First-principles data

* trigonal GeN2Zn (#156): PET-OMat-S (machine-learned potential) modulus of rigidity (Hill average) 80.03 GPa, Young's modulus E in the Hill approximation 202.2 GPa, elastic stiffness coefficient c11 255.0 GPa, elastic stiffness coefficient c12 99.24 GPa, elastic stiffness coefficient c13 66.10 GPa, elastic stiffness coefficient c33 309.1 GPa